Task: estimate the DFT (PBEsol) result for the N vacancy in GaN (gallium nitride) (charge state +3) (remark: a lower structure may have been missed; this charge state may not be the stable one).
Answer: radial distance r from the vacancy site to each of the 3 nearest Ga atoms 2.31 Å and distance of the 4th nearest gallium atom from the vacant lattice site 2.40 Å